Calculated properties

We ran ωB97M-V/SMD//B3LYP-D4 on the second saddle point along the reaction coordinate for Ge–O cleavage by OH⁻ in water (GeO2 modeled as a Ge(OH)3-OGe(OH)3 cluster) (6 further explicit waters, etchant at 1 mol/L, associative path; at this point: Ge-O breaks) and found that its Ge-O Wiberg bond order (bond to the leaving group) is 0.13, its intrinsic atomic orbital charge on the central Ge is 1.75 e and its intrinsic atomic orbital charge on the leaving O is -1.00 e.